rev-vdW-DF2 predicts that a Bi_Hf center in rock salt HfC [#225] (sublattice concentration 1/16) (remark: doubtful: it includes the strain energy of another functional's geometry) has a substitution energy of 8.06 eV. optB88-vdW gives Sn substituting for Sb in Ag3SbTe4 [Pmn21] (1 in 4) (remark: doubtful: it includes the strain energy of another functional's geometry) a substitution energy of -0.74 eV. r²SCAN gives Ag substituting for In in Ca2Zn2In [P4/mbm] (1 in 6) (remark: doubtful) a substitution energy of 0.78 eV. PET-OMat-S (machine-learned potential) gives an Ir_Fe center in tetrataenite (NiFe) (sublattice concentration 1/16) a substitution energy of -0.05 eV. r2SCAN+SOC gives a Cd_Ga center (site 1 of 2) in orthorhombic Zn3Ga2Ge3N8 [#35] (sublattice concentration 1/4) (remark: doubtful: it includes the strain energy of another functional's geometry) a substitution energy of 3.01 eV. HSE06 predicts that a S_C center in hexagonal TiTaAlC [#187] (sublattice concentration 1/8) has a substitution energy of 1.53 eV. r2SCAN+rVV10+SOC predicts that a Si_Pb center in orthorhombic PbO (sublattice concentration 1/16) (remark: doubtful: it includes the strain energy of another functional's geometry) has a substitution energy of -1.27 eV. HSE06 predicts that S substituting for P in SrPdP [P63/mmc] (1 in 8) (remark: doubtful) has a substitution energy of -1.00 eV. vdW-DF-cx gives a Pb_As center in hexagonal LaPtAs [#194] (sublattice concentration 1/12) (remark: doubtful: it includes the strain energy of another functional's geometry) a substitution energy of 2.00 eV. r2SCAN+SOC predicts that a Cl_C center in rhombohedral MgHf2C [#160] (sublattice concentration 1/7) (remark: doubtful: it includes the strain energy of another functional's geometry) has a substitution energy of 1.79 eV. r²SCAN gives a Pt_Cu center (next to 8 Cu and 4 Rh) in triclinic Rh2Cu5 [#2] (sublattice concentration 1/20) a substitution energy of -0.30 eV. PBEsol gives a Zn_Ga center in tetragonal ordered CuIn0.5Ga0.5Se2 [#121] (sublattice concentration 1/4) a substitution energy of 0.19 eV. optB88-vdW gives La substituting for Y in Y2HfN3 [I4/mmm] (1 in 10) (remark: doubtful: it includes the strain energy of another functional's geometry) a substitution energy of 1.88 eV. PET-MAD-S 1.6 (machine-learned potential) predicts that Te substituting for P (site 2 of 2) in MgP2 [Pna21] (1 in 16) has a substitution energy of 0.89 eV. SevenNet-l3i5 (machine-learned potential) gives Si substituting for Al in Pd3Al [P4/mbm] (1 in 8) a substitution energy of 0.45 eV. MACE-MPA-0 (machine-learned potential) predicts that Se substituting for Bi in Ba4PBiO [I4mm] (1 in 5) has a substitution energy of -1.18 eV.